crystal	case	method	remark	¹⁷O QCC (C_Q) [MHz]	electric field gradient asymmetry parameter
low-density amorphous InGaZnO$_{4}$ (5.53 g/cm³)	O atom (bonded to 3 Ga at 1.82 to 2.10 Å), defect-free, melt-quenched sample 1	r2SCAN meta-GGA	such values missed their lab check; a learned potential made the glass	5.24	0.67